Crystal, System, Theory, Remark, Result
stepped Mo(321) slab with one Ta-for-Mo substitution in its topmost atomic plane, -, rev-vdW-DF2, -, signed vertical distance of Ta above the clean slab's top atoms 0.10 Å; Δr(Ta) relative to the lattice site 0.10 Å; nearest-neighbor Ta–Mo distance 2.62 Å; atoms-in-molecules (AIM) charge of tantalum 0.27 e; largest shift in a host atom's position 0.03 Å
tantalum substituting for a single nickel atom 4.4 Å beneath the nickel-terminated (100) surface of delta-Ni2Si, indexed with b < a < c, rev-vdW-DF2, "run without spin, though it may be magnetic", signed vertical distance of Ta above the clean slab's top atoms -4.17 Å; Δr(Ta) relative to the lattice site 0.23 Å; nearest-neighbor Ta–Si distance 2.56 Å; nearest-neighbor Ta–Ni distance 2.57 Å; atoms-in-molecules (AIM) charge of tantalum 1.06 e; largest shift in a host atom's position 0.39 Å
Ta in place of one Cu atom in the top plane of the Cu(111) surface, -, rev-vdW-DF2, -, signed vertical distance of Ta above the clean slab's top atoms 0.07 Å; Δr(Ta) relative to the lattice site 0.07 Å; nearest-neighbor Ta–Cu distance 2.58 Å; atoms-in-molecules (AIM) charge of tantalum 0.91 e; largest shift in a host atom's position 0.06 Å
Ta_Al defect 4.4 Å beneath the Al/Ir-terminated (110) surface of IrAl, -, rev-vdW-DF2, -, signed vertical distance of Ta above the clean slab's top atoms -4.32 Å; Δr(Ta) relative to the lattice site 0.08 Å; nearest-neighbor Ta–Ir distance 2.58 Å; nearest-neighbor Ta–Al distance 3.00 Å; atoms-in-molecules (AIM) charge of tantalum 1.54 e; largest shift in a host atom's position 0.16 Å
Ta substituting for one Al atom in the top layer of Al/Rh-terminated RhAl(110), -, rev-vdW-DF2, -, signed vertical distance of Ta above the clean slab's top atoms -0.03 Å; Δr(Ta) relative to the lattice site 0.03 Å; nearest-neighbor Ta–Rh distance 2.60 Å; nearest-neighbor Ta–Al distance 3.02 Å; atoms-in-molecules (AIM) charge of tantalum 1.19 e; largest shift in a host atom's position 0.12 Å
"Ta-doped Nb(110) (one substitutional dopant, site 4.6 Å below the surface)", -, rev-vdW-DF2, -, signed vertical distance of Ta above the clean slab's top atoms -4.57 Å; Δr(Ta) relative to the lattice site 0.01 Å; nearest-neighbor Ta–Nb distance 2.86 Å; atoms-in-molecules (AIM) charge of tantalum -0.09 e; largest shift in a host atom's position 0.02 Å
substitutional Ta on one Si site 4.2 Å below the Si-terminated TaSi2(10-12) surface, -, rev-vdW-DF2, -, signed vertical distance of Ta above the clean slab's top atoms -4.00 Å; Δr(Ta) relative to the lattice site 0.23 Å; nearest-neighbor Ta–Si distance 2.66 Å; r(Ta–Ta) to the nearest neighbouring Ta atom 2.70 Å; atoms-in-molecules (AIM) charge of tantalum 0.55 e; largest shift in a host atom's position 0.26 Å
Ta in place of one Si atom in the top plane of the Si-terminated hexagonal MoSi2(10-11) surface, -, rev-vdW-DF2, -, signed vertical distance of Ta above the clean slab's top atoms 0.01 Å; Δr(Ta) relative to the lattice site 0.07 Å; nearest-neighbor Ta–Si distance 2.63 Å; nearest-neighbor Ta–Mo distance 2.64 Å; atoms-in-molecules (AIM) charge of tantalum 0.70 e; largest shift in a host atom's position 0.23 Å
"Ta-doped Rh(111) (one substitutional dopant, site 4.3 Å below the surface)", -, rev-vdW-DF2, -, signed vertical distance of Ta above the clean slab's top atoms -4.32 Å; Δr(Ta) relative to the lattice site 0.02 Å; nearest-neighbor Ta–Rh distance 2.67 Å; atoms-in-molecules (AIM) charge of tantalum 1.46 e; largest shift in a host atom's position 0.07 Å
Ta in place of one Pd atom in the top plane of the Pd(100) surface, -, rev-vdW-DF2, -, signed vertical distance of Ta above the clean slab's top atoms -0.18 Å; Δr(Ta) relative to the lattice site 0.18 Å; nearest-neighbor Ta–Pd distance 2.61 Å; atoms-in-molecules (AIM) charge of tantalum 1.42 e; largest shift in a host atom's position 0.19 Å
Al-terminated γ-TiAl(110) with one Al atom replaced by Ta at a depth of 2.7 Å, indices given with respect to the four-atom unit cell, rev-vdW-DF2, -, signed vertical distance of Ta above the clean slab's top atoms -2.73 Å; Δr(Ta) relative to the lattice site 0.01 Å; nearest-neighbor Ta–Ti distance 2.79 Å; nearest-neighbor Ta–Al distance 2.83 Å; atoms-in-molecules (AIM) charge of tantalum -1.09 e; largest shift in a host atom's position 0.10 Å